DFT results

formula	symmetry	system	theory	remark	substitutional energy [eV]
Sb2AsS2	C2/m	Pt substituting for Sb (3-fold site), 1 in 12	rVV10	-	0.96
wurtzite CdS	P63mc, hexagonal	Lu_{Cd} center, 1 out of 18	PET-OMAD-S (machine-learned potential)	-	-2.06
hexagonal Ga2S3	P61	Se substituting for S (site 1 of 3), 1 in 18	DFT-HSE06	-	0.21
Ga7AlP2As6	R3m, rhombohedral	Ge_{Ga} center (site 6 of 7), 1 out of 21	DFT-PBEsol	doubtful: it relaxed to a cell whose proportions differ from the given one's by over 8%	1.39
Zr5ZnSb3	P63/mcm, hexagonal	Cd_{Zn} center, 1 out of 4	DFT-HSE06	doubtful: it includes the strain energy of another functional's geometry	0.95
Rb2Cu2STe	Amm2, orthorhombic	N_{S} center, 1 out of 6	DFT-PBEsol	-	3.60
PdCr2Te4	I41/amd, tetragonal	Ni_{Cr} center, 1 out of 8	DFT-HSE06	doubtful: it includes the strain energy of another functional's geometry	0.27
RbF2	I4/mmm, tetragonal	Cl_{F} center, 1 out of 16	DFT-r2SCAN	-	-0.03